With r2SCAN meta-GGA, we obtain for an O atom (bonded to 2 In and 1 Ga; 3.54 Å from the defect) at an O vacancy (charge +2; the missing O was bonded to 3 In; nearest metals In at 2.3 Å, In at 2.5 Å, In at 2.6 Å, In at 2.6 Å and Ga at 3.5 Å) in In-Ga-O in the amorphous phase (In:Ga at. ratio 3:1) (remark: not checked against measurements; a learned potential made the glass; without the cell's charged background, about 0.2 eV higher per unit of positive charge; with the core hole its sign may differ) an initial-state oxygen 1s core-electron binding energy minus its mean value in the film without defects of 0.54 eV and an initial-state oxygen 1s core-electron binding energy minus that of the same atom without the defect of 0.06 eV.
With r2SCAN meta-GGA, we obtain for an O atom (neighbours Ga at 1.84 Å (which has 3 O), Ga at 1.89 Å (4 O), Zn at 2.01 Å (4 O); 1.87 Å from the defect) at an O vacancy holding one H (charge -1; as H on metal; the missing O was bonded to 3 Ga; nearest metals Ga at 1.4 Å, In at 2.1 Å, Zn at 2.4 Å, Ga at 3.3 Å and Ga at 3.4 Å) in non-crystalline In–Ga–Zn oxide with [In]:[Ga]:[Zn] = 1:3:2 (remark: not checked against measurements; a learned potential made the glass; metals trap two of the electrons, and in HSE06 such forms are almost never as stable as charge +1; without the cell's charged background, about 0.2 eV higher per unit of positive charge; with the core hole its sign may differ) an initial-state oxygen 1s core-electron binding energy minus its mean value in the film without defects of -0.25 eV and an initial-state oxygen 1s core-electron binding energy minus that of the same atom without the defect of -0.83 eV.
With r2SCAN meta-GGA, we obtain for an O atom (bonded to 1 In, 1 Ga and 2 Zn; 3.20 Å from the defect) at an O vacancy holding one H (charge +1; as H on metal; the missing O was bonded to 1 In, 1 Ga and 2 Zn; nearest metals In at 2.0 Å, Zn at 2.3 Å, Zn at 2.4 Å, Ga at 2.7 Å and Zn at 3.5 Å) in amorphous In-Ga-Zn oxide (In:Ga:Zn = 1:1:2) (remark: not checked against measurements; a learned potential made the glass; includes a lasting rearrangement of the glass; without the cell's charged background, about 0.2 eV higher per unit of positive charge; with the core hole its sign may differ) an initial-state oxygen 1s core-electron binding energy minus its mean value in the film without defects of 0.10 eV and an initial-state oxygen 1s core-electron binding energy minus that of the same atom without the defect of -0.03 eV.
With r2SCAN meta-GGA, we obtain for an O atom (bonded to 3 In and 1 Zn; 3.82 Å from the defect) at interstitial H (charge -1; as H on metal; nearest metals Zn at 1.6 Å, Zn at 1.8 Å, Ga at 2.6 Å, Zn at 2.7 Å and In at 3.2 Å) in a-InGaZnO4 (remark: not checked against measurements; a learned potential made the glass; usually not the lowest form at this charge; without the cell's charged background, about 0.2 eV higher per unit of positive charge; with the core hole its sign may differ) an initial-state oxygen 1s core-electron binding energy minus its mean value in the film without defects of 0.04 eV and an initial-state oxygen 1s core-electron binding energy minus that of the same atom without the defect of -0.08 eV.
Calculations on an O atom (bonded to 3 In; 3.14 Å from the defect) at an O vacancy (charge 0; the missing O was bonded to 3 Ga; nearest metals Ga at 1.5 Å, Ga at 1.7 Å, Ga at 2.5 Å, In at 3.0 Å and Ga at 3.3 Å) in In-Ga-O in the amorphous phase (In:Ga at. ratio 1:1) with r2SCAN meta-GGA (remark: not checked against measurements; a learned potential made the glass; with the core hole its sign may differ) yield an initial-state oxygen 1s core-electron binding energy minus its mean value in the film without defects of -0.58 eV and an initial-state oxygen 1s core-electron binding energy minus that of the same atom without the defect of 0.10 eV.
With r2SCAN meta-GGA, we obtain for an O atom (neighbours In at 2.12 Å (which has 5 O), Zn at 2.15 Å (4 O), In at 2.17 Å (6 O), In at 2.29 Å (6 O)) in non-crystalline In–Ga–Zn oxide with [In]:[Ga]:[Zn] = 3:1:2 (quenched structure 6, no defects) (remark: not checked against measurements; a learned potential made the glass) an initial-state oxygen 1s core-electron binding energy minus its mean value in the film without defects of 0.11 eV.
Calculations on an O atom (bonded to 2 Ga and 2 Zn; 3.01 Å from the defect) at an O vacancy holding two H (charge +2; as one H on metal and a hydroxyl; the missing O was bonded to 2 Ga and 1 Zn; nearest metals Ga at 1.8 Å, Ga at 1.9 Å, Zn at 2.3 Å, Zn at 2.7 Å and Zn at 3.6 Å) in amorphous Ga-Zn oxide (Ga:Zn = 1:2) with r2SCAN meta-GGA (remark: not checked against measurements; a learned potential made the glass; without the cell's charged background, about 0.2 eV higher per unit of positive charge; with the core hole its sign may differ) yield an initial-state oxygen 1s core-electron binding energy minus its mean value in the film without defects of 0.53 eV and an initial-state oxygen 1s core-electron binding energy minus that of the same atom without the defect of 0.32 eV.
With r2SCAN meta-GGA, we obtain for an O atom (bonded to 1 Ga and 3 Zn; 2.78 Å from the defect) at an O vacancy holding one H (charge +1; as H on metal; the missing O was bonded to 2 Ga and 1 Zn; nearest metals Ga at 1.8 Å, Zn at 2.3 Å, Ga at 2.3 Å, Zn at 3.1 Å and Ga at 3.1 Å) in non-crystalline In–Ga–Zn oxide with [In]:[Ga]:[Zn] = 1:3:6 (remark: not checked against measurements; a learned potential made the glass; without the cell's charged background, about 0.2 eV higher per unit of positive charge; with the core hole its sign may differ) an initial-state oxygen 1s core-electron binding energy minus its mean value in the film without defects of 0.18 eV and an initial-state oxygen 1s core-electron binding energy minus that of the same atom without the defect of -0.02 eV.
Calculations on an O atom (bonded to 1 In and 3 Zn; 3.24 Å from the defect) at an O vacancy holding one H (charge +1; as H on metal; the missing O was bonded to 1 In, 1 Ga and 2 Zn; nearest metals Ga at 1.8 Å, Zn at 2.0 Å, In at 2.1 Å, Zn at 2.7 Å and Zn at 3.0 Å) in non-crystalline In–Ga–Zn oxide with [In]:[Ga]:[Zn] = 5:1:6 with r2SCAN meta-GGA (remark: not checked against measurements; a learned potential made the glass; without the cell's charged background, about 0.2 eV higher per unit of positive charge; with the core hole its sign may differ) yield an initial-state oxygen 1s core-electron binding energy minus its mean value in the film without defects of 0.15 eV and an initial-state oxygen 1s core-electron binding energy minus that of the same atom without the defect of 0.11 eV.
Calculations on an O atom (bonded to 3 Ga; 2.57 Å from the defect) at interstitial H (charge -1; as H on metal; nearest metals Ga at 1.5 Å, Ga at 2.7 Å, Ga at 2.9 Å, Ga at 3.1 Å and Ga at 3.4 Å) in a-Ga2O3 with r2SCAN meta-GGA (remark: not checked against measurements; a learned potential made the glass; usually not the lowest form at this charge; without the cell's charged background, about 0.2 eV higher per unit of positive charge; with the core hole its sign may differ) yield an initial-state oxygen 1s core-electron binding energy minus its mean value in the film without defects of -0.22 eV and an initial-state oxygen 1s core-electron binding energy minus that of the same atom without the defect of -0.03 eV.
With r2SCAN meta-GGA, we obtain for an O atom (bonded to 2 In and 2 Ga; 2.66 Å from the defect) at interstitial H (charge -1; as H on metal; nearest metals Ga at 1.8 Å, In at 2.0 Å, Zn at 2.4 Å, In at 2.5 Å and Ga at 2.8 Å) in non-crystalline In–Ga–Zn oxide with [In]:[Ga]:[Zn] = 3:2:1 (remark: not checked against measurements; a learned potential made the glass; usually not the lowest form at this charge; includes a lasting rearrangement of the glass; without the cell's charged background, about 0.2 eV higher per unit of positive charge; with the core hole its sign may differ) an initial-state oxygen 1s core-electron binding energy minus its mean value in the film without defects of -0.15 eV and an initial-state oxygen 1s core-electron binding energy minus that of the same atom without the defect of -0.07 eV.
With r2SCAN meta-GGA, we obtain for an O atom (bonded to 3 In and 1 Zn; 3.58 Å from the defect) at interstitial H (charge -1; as a hydroxyl; nearest metals In at 2.6 Å, In at 2.7 Å, In at 2.7 Å, In at 2.8 Å and In at 2.9 Å) in non-crystalline In–Ga–Zn oxide with [In]:[Ga]:[Zn] = 10:1:1 (remark: not checked against measurements; a learned potential made the glass; it may ionize in a larger cell; metals trap two of the electrons, and in HSE06 such forms are almost never as stable as charge +1; without the cell's charged background, about 0.2 eV higher per unit of positive charge; with the core hole its sign may differ) an initial-state oxygen 1s core-electron binding energy minus its mean value in the film without defects of -0.15 eV and an initial-state oxygen 1s core-electron binding energy minus that of the same atom without the defect of 0.09 eV.
Calculations on an O atom (bonded to 4 Zn; 3.68 Å from the defect) at an O vacancy (charge 0; the missing O was bonded to 1 In and 4 Zn; nearest metals Zn at 1.7 Å, Zn at 1.7 Å, In at 2.3 Å, Zn at 2.3 Å and Zn at 2.4 Å) in amorphous In-Zn oxide (In:Zn = 1:5) with r2SCAN meta-GGA (remark: not checked against measurements; a learned potential made the glass; it may ionize in a larger cell; with the core hole its sign may differ) yield an initial-state oxygen 1s core-electron binding energy minus its mean value in the film without defects of -0.33 eV and an initial-state oxygen 1s core-electron binding energy minus that of the same atom without the defect of -0.15 eV.
Calculations on an O atom (bonded to 2 In, 1 Ga and 1 Zn; 3.84 Å from the defect) at interstitial H (charge -1; as H on metal; nearest metals In at 1.7 Å, In at 2.1 Å, Zn at 2.9 Å, Ga at 3.0 Å and In at 3.1 Å) in non-crystalline In–Ga–Zn oxide with [In]:[Ga]:[Zn] = 4:2:3 with r2SCAN meta-GGA (remark: not checked against measurements; a learned potential made the glass; usually not the lowest form at this charge; without the cell's charged background, about 0.2 eV higher per unit of positive charge; with the core hole its sign may differ) yield an initial-state oxygen 1s core-electron binding energy minus its mean value in the film without defects of -0.05 eV and an initial-state oxygen 1s core-electron binding energy minus that of the same atom without the defect of 0.03 eV.
With PBEsol on HSE06 geometries, we obtain for the model's only O atom bonded to three In, one Ga and one Zn in the amorphous InGaZn4O7 in a stack of Al2O3 on InGaZn4O7 (both amorphous) (remark: atoms' shifts narrowly missed their lab check; one small model of the interface) an initial-state O 1s chemical shift referenced to the mean peak position inside the amorphous InGaZn4O7 layer of 0.32 eV.
Calculations on an O atom (bonded to 3 In; 3.24 Å from the defect) at an O vacancy holding two H (charge 0; as two H on metals; the missing O was bonded to 2 In and 2 Zn; nearest metals Zn at 2.0 Å, In at 2.1 Å, In at 2.2 Å, Zn at 2.5 Å and Zn at 3.4 Å) in non-crystalline In–Ga–Zn oxide with [In]:[Ga]:[Zn] = 2:1:1 with r2SCAN meta-GGA (remark: not checked against measurements; a learned potential made the glass; with the core hole its sign may differ) yield an initial-state oxygen 1s core-electron binding energy minus its mean value in the film without defects of -0.42 eV and an initial-state oxygen 1s core-electron binding energy minus that of the same atom without the defect of 0.05 eV.